LaScS2 [R-3m]
functional: DFT (r2SCAN)
average QTAIM charge of La: 1.42 e
average QTAIM charge of Sc: 1.70 e
average QTAIM charge of S: -1.56 e

Nd3Au6Sn5 [Pmmn]
functional: DFT (r2SCAN)
plasma frequency: 3.30 eV
RMS Fermi velocity: 5.27 ×10⁵ m/s
electrical resistivity times electron MFP: 25.5 ×10⁻¹⁶ Ω m²
smallest principal plasma frequency: 2.31 eV
ħω_p (max): 4.30 eV
product of resistivity and electron mean free path along the most favourable axis: 16.0 ×10⁻¹⁶ Ω m²

Li3IBr2 [Imm2]
functional: r2SCAN+rVV10 shifted to the HSE06 gap
long-wavelength limit of the optical refractive index n_∞: 1.73
high-frequency relative permittivity: 2.99
n(589 nm): 1.76
Δn (long-wavelength limit): 0.001
birefringence (λ = 589 nm): 0.001
V_d: 34

Fr2NaGa3F12 [R-3m]
functional: hybrid DFT (HSE06)
computed band-gap energy: 7.89 eV